compound	symmetry	system	functional	remark	result	expt.
Fe₂Co₃Ni₂	C2/m, no. 12	-	DFT-r2SCAN	-	average volume per atom 11 Å³/atom	-
Cs4ZnAs2	R-3m	neutral Cs vacancy (4-fold site), 28-atom cell, from the pure elements	BLYP	doubtful: it includes the strain energy of another functional's geometry	ΔE_f 1.1 eV	-
quaternary Heusler MnRhCoSn	-	(110) surface plane, 8.6 Å film	DFT-PBEsol	-	density of electronic states g(E) within roughly 0.2 eV on either side of the Fermi level 0.663 states/eV per atom; near-E_F spin polarization 8.92 %; largest on-site spin moment 3.741 Bohr magnetons	-
Y₂CBr₂	R3̄m, no. 166	2D sheet, 1 layer	TASK	-	VBM depth below vacuum 5.9 eV	-
In₃GaN₄	P4̄m2, no. 115	Pb on the Ga site, 1 in 8	DFT-HSE06	doubtful: the moment doesn't fit the electron count, so bands are partly filled on this k-mesh	theoretical largest energy gap near the Fermi level 0.441 eV; theoretical highest occupied to lowest unoccupied eigenvalue gap 0.000 eV; cell spin magnetic moment 0.750 Bohr magnetons; largest on-site spin moment 0.098 Bohr magnetons	-
AuCu	I4₁/amd, no. 141	-	vdW-DF3-opt2	doubtful: it includes the strain energy of another functional's geometry	enthalpy of formation 0.0 eV atom⁻¹	AuCu (phase not stated): formation enthalpy -4.46 kcal/mol (298.15 K)
rock-salt SnTe	-	N on the Te site, 1 in 16	DFT-HSE06	-	theoretical largest energy gap near the Fermi level 0.261 eV; theoretical highest occupied to lowest unoccupied eigenvalue gap 0.000 eV	undoped SnTe (NaCl type, Fm-3m): band gap 0.18 eV (300 K)
Ti₂Ga	I4/mmm, no. 139	Al on the Ga site, 1 in 9	DFT-PBEsol	-	substitutional energy 0.3 eV	-
Hf₂Zr₂VN₅	R3̄m, no. 166	O on the N site (next to 3 Hf and 3 Zr), 1 in 20	DFT-HSE06	-	cell spin magnetic moment 9.885 Bohr magnetons; largest on-site spin moment 2.129 Bohr magnetons	-
ZrSnO4	I41/a	-	DFT-PBEsol	-	average volume per atom 11 Å³/atom	-
MgY₂Ga₂	P4/mbm, no. 127	(100) surface plane, 14.6 Å film	DFT (LDA)	doubtful: it includes the strain energy of another functional's geometry	surface energy γ 1.5 J/m2	-
ZrCoGe	Pnma, no. 62	-	DFT (LDA)	doubtful: it includes the strain energy of another functional's geometry	enthalpy of formation -0.7 eV atom⁻¹	-
Sr₄PSe₂	Cmcm, no. 63	S on the P site, 1 in 6	r2SCAN+SOC	-	density of electronic states g(E) within roughly 0.4 eV on either side of the Fermi level 0.420 states/eV per atom	-
GaAl₄N₅	I4/m, no. 87	(110) surface plane, 18.3 Å film	DFT-HSE06	-	VBM depth below vacuum 5.8 eV	-
Ta₃V₃Rh₂	R32, no. 155	(101̄0) surface plane, 10.0 Å film	DFT-HSE06	doubtful: it includes the strain energy of another functional's geometry	surface energy γ 3.1 J/m2	-
NiCu3	R-3m	(11-20) surface, 3.7 Å film	DFT-r2SCAN	-	surface energy γ 2.0 J/m2	-
Rb₂ReBr₆	Fm3̄m, no. 225	(111) surface plane, 12.1 Å film	DFT-HSE06	not the ground state	surface energy γ 0.1 J/m2	-
BaAl₂S₄	P4/nbm, no. 125	(100) surface plane, 7.7 Å film	DFT-HSE06	-	theoretical band gap E_g 4.5 eV	bulk BaAl2S4 (cubic, Pa-3): band gap 4.1 eV
BaSr2Al2SnO9	P-3m1	-	DFT (LDA)	doubtful: it includes the strain energy of another functional's geometry	enthalpy of formation -2.8 eV atom⁻¹	-
wolframite-type MgWO₄	P2/c, no. 13	Re on the Mg site, 1 in 4	mTASK	-	cell spin magnetic moment 1.002 Bohr magnetons; largest on-site spin moment 1.962 Bohr magnetons	-
ZrTi₃Zn₈	P3m1, no. 156	-	DFT-r2SCAN	-	a-axis length 5.074 Å; cell parameter along the c axis 8.200 Å	-
Be₃Zn₃SeTe₅	P3m1, no. 156	Bi on the Te site (site 5 of 5), 1 in 15	DFT (LDA)	doubtful: it includes the strain energy of another functional's geometry	substitutional energy 1.7 eV	-
CoNi₃Cu₂	P3m1, no. 156	(112̄0) surface plane, 3.7 Å film	DFT-r2SCAN	-	average nearest-neighbor distance 2.357 Å; slab thickness between the outermost nuclei 2.428 Å; min. internuclear distance 2.267 Å	-
D022 TiAl3	I4/mmm	Mo substituting for Al (site 2 of 2), 1 in 27	DFT-r2SCAN	-	substitutional energy 1.3 eV	-
BaSrTe2	R3m	(11-20) surface, 11.7 Å film	PBEsol+D3(BJ)	-	VBM depth below vacuum 3.9 eV	-
Sc₃Pd₂NiSn₃	P6̄2m, no. 189	neutral Sc monovacancy, 27-atom cell	BEEF-vdW	-	density of electronic states g(E) within roughly 0.4 eV on either side of the Fermi level 0.465 states/eV per atom	-
KAgF₅	C2/m, no. 12	(100) surface plane, 8.5 Å film	r2SCAN+D3(BJ)	-	surface energy γ 0.2 J/m2	-
Ge₂Sb₃O₁₀	C2/m, no. 12	-	OFR2	doubtful: the average over energy may be far from the value at the Fermi level itself, and can even change the other way	density of electronic states g(E) within roughly 0.4 eV on either side of the Fermi level 0.194 states/eV per atom	-
Hf3Ta2AlC2	Cm	-	MACE-MPA-0 (machine-learned potential)	-	average volume per atom 16 Å³/atom	-
MnRhNiGa	F4̄3m, no. 216	(110) surface plane, 6.2 Å film	DFT-r2SCAN	-	density of electronic states g(E) within roughly 0.2 eV on either side of the Fermi level 0.492 states/eV per atom; near-E_F spin polarization -10.69 %; largest on-site spin moment 4.191 Bohr magnetons	-
Ge-III	-	Ta at a substitutional site (site 2 of 2), 8.33% Ta	DFT-r2SCAN	-	average distance from the impurity site to the 4 nearest atoms 2.680 Å; ΔV_atom/V_atom -7.495 %	-
Rh₂ZnB	Cmcm, no. 63	-	DFT-r2SCAN	-	density of electronic states g(E) within roughly 0.2 eV on either side of the Fermi level 0.328 states/eV per atom	-